Computed values

CoRu3Sc4 (space group No. 139)
functional: r2SCAN
cell parameter a: 4.489 Å
lattice constant c: 12.68 Å
density: 7.047 g/cc
mean nearest-neighbour (NN) spacing: 2.742 Å
closest atom–atom distance: 2.741 Å

Ag2Au9Pd (space group No. 123), Zn(Au) center (site 3 of 4), 1-in-36 replacement
functional: r2SCAN
cell parameter a: 4.104 Å
lattice constant c: 12.23 Å
mean dopant–neighbour distance over the 12 closest atoms: 2.866 Å
relative change in mean atomic volume: -0.442 %

Ti8CN3 (space group No. 115), O(N) center (site 1 of 2), 1-in-6 replacement
functional: r2SCAN
cell parameter a: 4.157 Å
lattice constant c: 8.882 Å
mean dopant–neighbour distance over the 6 closest atoms: 2.098 Å
relative change in mean atomic volume: -0.146 %

Sn3Ti2Se10 (space group No. 2), Te(Se) center (site 2 of 5), 1-in-20 replacement
functional: rVV10
cell parameter a: 3.789 Å
b-axis length: 9.094 Å
lattice constant c: 12.00 Å
mean dopant–neighbour distance over the 3 closest atoms: 2.962 Å
relative change in mean atomic volume: 1.529 %

VHfO4 (space group No. 12)
functional: HSE06
cell parameter a: 12.68 Å
b-axis length: 3.859 Å
lattice constant c: 6.641 Å
density: 6.276 g/cc
mean nearest-neighbour (NN) spacing: 1.876 Å
lattice angle β of the conventional cell: 107.2 deg

CuAg3O2 (space group No. 166), F(O) center, 1-in-8 replacement
functional: r2SCAN
cell parameter a: 7.085 Å
lattice constant c: 7.016 Å
avg. dopant–NN distance: 1.878 Å
relative change in mean atomic volume: 2.214 %

PbCa20Sb11 (space group No. 38)
functional: r2SCAN
cell parameter a: 13.96 Å
b-axis length: 15.76 Å
lattice constant c: 9.079 Å

TiZr2HfN4 (space group No. 12)
functional: r2SCAN
cell parameter a: 10.55 Å
b-axis length: 3.177 Å
lattice constant c: 5.502 Å
density: 8.500 g/cc
mean nearest-neighbour (NN) spacing: 2.215 Å
lattice angle β of the conventional cell: 99.92 deg

BiAgSTe (space group No. 129), Pb(Bi) center, 1-in-8 replacement
functional: r2SCAN
cell parameter a: 4.643 Å
lattice constant c: 9.727 Å
mean dopant–neighbour distance over the 4 closest atoms: 2.907 Å
relative change in mean atomic volume: 1.386 %

Rb2Se2O7 (space group No. 15)
functional: HSE06
cell parameter a: 13.50 Å
b-axis length: 7.936 Å
lattice constant c: 7.871 Å

hexagonal GaTe (space group No. 194), Mn(Ga) center, 1-in-16 replacement
functional: r2SCAN+D3(BJ)
cell parameter a: 4.092 Å
lattice constant c: 16.79 Å
mean dopant–neighbour distance over the 4 closest atoms: 2.615 Å
relative change in mean atomic volume: -0.131 %

Sn3Te2S2 (space group No. 2), Bi(Te) center, 1-in-10 replacement
functional: r2SCAN
cell parameter a: 4.102 Å
b-axis length: 6.935 Å
lattice constant c: 7.883 Å
mean dopant–neighbour distance over the 5 closest atoms: 3.159 Å
relative change in mean atomic volume: -0.145 %

Nb2V2C3Si (space group No. 156), Ti(V) center (site 3 of 4), with 25% titanium
functional: r2SCAN
cell parameter a: 3.079 Å
lattice constant c: 22.41 Å
mean dopant–neighbour distance over the 6 closest atoms: 2.177 Å
relative change in mean atomic volume: 1.217 %

Sr4PSbI2 (space group No. 10)
functional: HSE06
cell parameter a: 8.150 Å
b-axis length: 4.687 Å
lattice constant c: 8.343 Å
density: 4.174 g/cc
mean nearest-neighbour (NN) spacing: 3.211 Å
lattice angle β of the conventional cell: 109.1 deg

Ga3AlP4 (space group I212121)
functional: r2SCAN
cell parameter a: 5.459 Å
b-axis length: 5.459 Å
lattice constant c: 21.84 Å

PtCuCaGe2 (space group No. 119)
functional: r2SCAN
cell parameter a: 4.214 Å
lattice constant c: 10.21 Å

Pb7S2Se3Te2 (space group P-1)
functional: r2SCAN
cell parameter a: 4.396 Å
b-axis length: 7.635 Å
lattice constant c: 13.19 Å

TaGe2 (space group No. 153), Ga(Ge) center, 1-in-18 replacement
functional: r2SCAN
cell parameter a: 4.963 Å
lattice constant c: 6.754 Å
mean dopant–neighbour distance over the 10 closest atoms: 2.784 Å
relative change in mean atomic volume: -0.141 %

Pd3PtCa2Si4 (space group No. 21), Ge(Si) center (site 3 of 3), 1-in-12 replacement
functional: r2SCAN
cell parameter a: 5.845 Å
b-axis length: 5.886 Å
lattice constant c: 10.17 Å
mean dopant–neighbour distance over the 5 closest atoms: 2.549 Å
relative change in mean atomic volume: 0.641 %

AlAg2Ba (space group No. 194)
functional: r2SCAN
cell parameter a: 4.612 Å
lattice constant c: 11.68 Å
density: 5.867 g/cc
mean nearest-neighbour (NN) spacing: 2.879 Å
closest atom–atom distance: 2.706 Å

TiCu2Ag2S4 (space group No. 121), Sc(Ti) center, 1-in-4 replacement
functional: r2SCAN
cell parameter a: 5.555 Å
lattice constant c: 11.70 Å
mean dopant–neighbour distance over the 4 closest atoms: 2.392 Å
relative change in mean atomic volume: 1.095 %

LaSF (space group No. 187)
functional: r2SCAN
cell parameter a: 4.138 Å
lattice constant c: 4.030 Å

Au2Ti (space group No. 139), Mg(Ti) center, 1-in-9 replacement
functional: r2SCAN
cell parameter a: 3.440 Å
lattice constant c: 8.565 Å
mean dopant–neighbour distance over the 10 closest atoms: 2.830 Å
relative change in mean atomic volume: 0.112 %

Sn2Ir (space group No. 225), vanadium dopant on a tin site, 1-in-16 replacement
functional: r2SCAN
cell parameter a: 6.329 Å
mean dopant–neighbour distance over the 4 closest atoms: 2.583 Å
relative change in mean atomic volume: -1.536 %

Mg2Si (space group No. 62), As(Si) center, 1-in-16 replacement
functional: r2SCAN
cell parameter a: 7.016 Å
b-axis length: 4.197 Å
lattice constant c: 7.981 Å
mean dopant–neighbour distance over the 9 closest atoms: 2.900 Å
relative change in mean atomic volume: 0.190 %

perovskite TaKO3, Ag(Ta) center, 1-in-8 replacement
functional: r2SCAN
cell parameter a: 3.996 Å
mean dopant–neighbour distance over the 6 closest atoms: 2.057 Å
relative change in mean atomic volume: 0.446 %

Sc2S2Se (space group No. 71), Br(Se) center, 1-in-7 replacement
functional: r2SCAN
cell parameter a: 3.771 Å
b-axis length: 5.120 Å
lattice constant c: 11.73 Å
mean dopant–neighbour distance over the 4 closest atoms: 2.845 Å
relative change in mean atomic volume: -0.714 %

SnCdAg2SSe3 (space group No. 8), Te(Se) center (site 2 of 2), 1-in-12 replacement
functional: r2SCAN
cell parameter a: 8.368 Å
b-axis length: 8.509 Å
lattice constant c: 7.432 Å
mean dopant–neighbour distance over the 4 closest atoms: 2.776 Å
relative change in mean atomic volume: 1.202 %

Pd2Ca2Si (space group No. 43)
functional: r2SCAN
cell parameter a: 9.906 Å
b-axis length: 15.15 Å
lattice constant c: 5.598 Å

Au4Pd2Ca (space group No. 139)
functional: r2SCAN
cell parameter a: 6.926 Å
lattice constant c: 5.405 Å

ZnNi2RhSc4 (space group No. 166), Ru(Rh) center, 1-in-4 replacement
functional: r2SCAN
cell parameter a: 4.533 Å
lattice constant c: 22.32 Å
mean dopant–neighbour distance over the 8 closest atoms: 2.742 Å
relative change in mean atomic volume: -0.109 %

Al6NiCo3Ru2 (space group No. 47), Ga(Al) center (next to 6 Al, 4 Co, 2 Ni and 2 Ru), 1-in-12 replacement
functional: r2SCAN
remark: doubtful
cell parameter a: 2.949 Å
b-axis length: 5.767 Å
lattice constant c: 8.572 Å
mean dopant–neighbour distance over the 14 closest atoms: 2.673 Å
relative change in mean atomic volume: 0.582 %